DFT results

| crystal | space group | system | functional | remark | result |
|---|---|---|---|---|---|
| AlHCl2 on the (110) surface of tungsten | - | - | r2SCAN+rVV10//rev-vdW-DF2 | the same calculation in rev-vdW-DF2 missed its lab check on binding energies | ΔG_ads (harmonic approximation, 200 °C, 10 Pa) -2.09 eV; ΔG_ads (harmonic approximation, 300 °C, 10 Pa) -1.83 eV; ΔG_ads (harmonic approximation, 400 °C, 10 Pa) -1.58 eV |
| the second transition state in the aqueous cleavage of the Si-O bond of SiH2(OH)-OSiH3 (a cluster model of hydrogen silsesquioxane) by HF | - | 3 further explicit waters, etchant at 1 mol/L, associative path; at this point: H transfer | ωB97M-V/SMD//B3LYP-D4 | - | WBI of the Si–O bond to the leaving group 0.40; IAO partial charge of the central Si 1.41 e; IAO atomic charge on the departing O atom -0.92 e |
| SiH3CH3 adsorbed on Si-terminated TiSi(210) (axes b < c < a) | - | - | detailed balance with unit sticking on rev-vdW-DF2 | this method missed its lab check on binding energies | log10 of the desorption rate constant in s⁻¹ at 200 °C 4.7; log10 of the desorption rate constant in s⁻¹ at 300 °C 6.8; log10 of the desorption rate constant in s⁻¹ at 400 °C 8.2 |
| conversion of Si(OH)2(NH2)(N(SiH3)2) and H2O into Si(OH)3(NH2) and SiH3(NHSiH3) in water | - | undissociated species, c = 1 mol/L, pure H2O as implicit solvent only | r2SCAN-D4/SMD//B3LYP-D4 | checked against only a few measurements | change in Gibbs energy on reaction at 25 °C -43.7 kJ mol⁻¹ |
| a free-standing (101) film of 6 cation layers cut from polar orthorhombic (Pca21) Hf0.5Zr0.5O2 | - | polar axis c, Hf and Zr in alternate planes, with 1 × (OH⁻ added on the positive face and H⁺ added on the negative face) per 37 Å² cell | r2SCAN+rVV10 | not checked against measurements; sensitive to the arrangement of H; the k-mesh can miss a band edge | ionisation energy of the positively polarised face 6.24 eV; E_vac − E_VBM at the negative polar surface 6.20 eV; P+ surface electron affinity 1.89 eV; χ (P⁻ surface) 1.86 eV; theoretical electronic band gap (counting any surface states) 4.34 eV |
| gas-phase dissociative ionization e⁻ + Co(CO)(NO)(SMe2) → Co(CO)(NO)⁺ + Me2S + 2 e⁻ | - | - | r2SCAN-D4//ωB97X-D3(BJ) | not checked against measurements | thermochemical threshold E_th(0 K) 9.31 eV |
| rutile TiO2 with 4 interstitial H and 1 Ti vacancy in 8 formula units | - | lowest arrangement found, stress-free, space group P1, the ideal rutile cell's axes a ≤ b | PBEsol | not checked against measurements | a 4.625 Å; b lattice parameter 4.655 Å; lattice constant c 2.943 Å; V/Z 31.67 Å³; maximum absolute deviation of the lattice angles α, β, γ from 90° 1.3 degrees |
| 2H-MoS2 | P63/mmc | Rh on Mo's site, with the pure elements as reservoirs | HSE06 | a hybrid suits this metal reservoir poorly; not checked against measurements | defect formation energy E^f for a mid-gap Fermi level 3.88 eV; most stable charge state with the Fermi level at midgap -1 e; formation energy in the +1 charge state with the Fermi level at the valence band maximum 3.65 eV; formation energy in the 0 charge state with the Fermi level at the valence band maximum 3.93 eV; formation energy in the -1 charge state with the Fermi level at the valence band maximum 4.60 eV |
| a-In–Ga–Zn–O with cation ratio In:Ga:Zn = 1:2:1 | - | Zn atom (bonded to 5 O at 1.88 to 2.32 Å), defect-free, melt-quenched sample 2 | r2SCAN with semicore states | such values missed their lab check; a learned potential made the glass | nuclear quadrupole coupling constant C_Q of ⁶⁷Zn -23.3 MHz |
| gas-phase reaction e + SbCl → Sb⁺ + Cl + 2e | - | - | r2SCAN-D4//ωB97X-D3(BJ) | not checked against measurements; an atom's spin-orbit lowering may be too small | thermochemical threshold E_th(0 K) 12.09 eV |
| gas-phase reaction B(SiMe3)Cl2 → BCl2 + SiMe3 | - | - | ωB97M-V//PBE0-D3(BJ) | not checked against measurements | enthalpy of bond dissociation at 298 K 383.0 kJ mol⁻¹; reaction free energy at 298 K and 1 bar 335 kJ mol⁻¹; reaction free energy at 500 K and 1 bar 301 kJ mol⁻¹; reaction free energy at 700 K and 1 bar 267 kJ mol⁻¹ |
| the gas-phase dissociation COS⁻ → CS⁻ + O | - | - | ωB97M-V//ωB97X-D3(BJ) | not checked against measurements; the ion is at best metastable | dissociation energy at 0 K 6.88 eV |
| Mo(CH2CHCH2)(CO)2 on the (111) surface of molybdenum | - | - | r2SCAN+rVV10//rev-vdW-DF2 | the same calculation in rev-vdW-DF2 missed its lab check | formation energy w.r.t. Mo(s) + CH4(g) + H2O(g) + H2(g) 3.40 eV |
| HfO2 (amorphous, 6.7 surface OH per nm²) | - | Hf atom (bonded to 4 N, and to O of the surface) of intact adsorbed Hf(NMe2)4, at a coverage of 0.84/nm² | r2SCAN ΔSCF on r2SCAN+rVV10 geometries | not checked against measurements; one small patch, and a learned potential made the glass; at best metastable, as a reacted form is lower; a bond of the surface opens; less sure for a transition metal in a compound | Hf 4f7/2 binding energy shift relative to Hf bonded to 4 N in gas-phase Hf(NMe2)4 -0.11 eV; initial-state part of the Hf 4f7/2 shift (relative to Hf bonded to 4 N in gaseous Hf(NMe2)4) 0.68 eV; final-state (screening) part of the Hf 4f7/2 shift (relative to Hf bonded to 4 N in gaseous Hf(NMe2)4) -0.79 eV |
| gas-phase electron-impact dissociative ionization e + WOBr2 → WOBr⁺ + Br + 2e | - | - | ωB97M-V//ωB97X-D3(BJ) | not checked against measurements; a ground state's spin is unsure | thermochemical threshold E_th(0 K) 12.41 eV |
| wurtzite AlN alloyed with Zn and Ti at 16.7% and 16.7% of the cation sites, respectively | - | (0001) film, equibiaxial strain -2%, one SQS realization (Al32Zn8Ti8N48), single polarization domain | PBEsol | not checked against measurements | piezoelectric stress coefficient e33 1.16 C m⁻²; piezoelectric stress coefficient e31 -0.69 C m⁻²; piezoelectric stress coefficient e15 -0.39 C m⁻²; effective e31 of a clamped film -1.13 C m⁻² |
| alpha-MoSi2 | - | Mo vacancy | RPBE | not checked against measurements | relaxation volume ΔV_rel -3.0 Å³; formation energy sensitivity to equibiaxial tensile strain in the (001) plane, ∂E_form/∂ε 94 meV/%; slope of defect formation energy vs. axial tensile strain, uniaxial stress in the [100] direction 35 meV/% |
| gas-phase dissociative electron attachment e⁻ + InCl2(OSiMe3) → InCl(OSiMe3) + Cl⁻ | - | - | PBE0-D3(BJ)//ωB97X-D3(BJ) | not checked against measurements | thermochemical threshold E_th(0 K) 0.17 eV |
| a-TiO2 with an OH site density of 4.1 sites/nm² | - | reaction O-H* + Ru(EtCp)2 → O-Ru(EtCp)* + EtCpH (Ru(EtCp)2 = bis(ethylcyclopentadienyl)ruthenium) at a full inhibitor layer of ethanol (bound by EtOH + OH* → C2H5O* + H2O; 4.1 per nm²), less one molecule per cell,, 1.46 nm² of surface per supercell | optB88-vdW//r2SCAN+rVV10 | not checked against measurements; one patch of a glass that a learned potential made | reaction energy to the adsorbed products, relative to the separated reactants 0.20 eV |
| dissociation step MoO2(NH3)Br(ad) → MoO2Br(ad) + NH3(ad) on β-Mo2N(001) with mixed Mo/N termination | - | - | rev-vdW-DF2 | - | molybdenum-nitrogen distance in the activated complex (bond being broken) 3.26 Å; magnitude of the TS imaginary frequency with the slab atoms held fixed 168 1/cm; q_Bader(ads) at the TS -0.89 e; ZPE correction to E_a,fwd -0.02 eV |
| NH2/NH-terminated β-Si3N4(0001) (6.0 NH2 nm⁻², 6.0 NH nm⁻²) | - | band of the bend of NH bonded to two Si (one mode per cell) at the reacting site after the step N-MoF5* + N2H4 → N-MoF4(NHNH2)* + HF (earlier: MoF6 binds at N-H and loses F as HF; one surface proton had also moved), computational cell 1.5 nm² in area | r2SCAN+rVV10 | such values missed their lab check in r2SCAN+rVV10; the product may have lower forms | harmonic frequency ω 1185 1/cm; vibrational wavenumber in the harmonic approximation with hydrogen exchanged for deuterium 1015 1/cm |
| alpha-quartz SiO2 | P3_221 | Cu interstitial, lowest-energy structure taken separately for each charge | r²SCAN | not checked against measurements | V_rel (q = +2, E_F = VBM) 1.0 Å³; defect relaxation volume in charge state +2 at E_F = E_CBM 30.8 Å³ |
| BHI on the (111) surface of copper | - | - | rev-vdW-DF2 | some starts fell apart, so it may be short-lived | shortest adsorbate-to-substrate B–Cu bond distance 2.07 Å; shortest adsorbate-to-substrate I–Cu bond distance 2.70 Å; B–H bond length in the adsorbate 1.20 Å; B–I bond length in the adsorbate 2.30 Å |
| TS for gas-phase activation of Si2H6 by Pt(PF3)3 via oxidative addition to form Pt(SiH3)2(PF3)3 | - | on the singlet surface | ωB97X-D3(BJ) | - | magnitude of ν_imag 164 1/cm; total Hirshfeld charge of the reactant 1 fragment 0.10 e |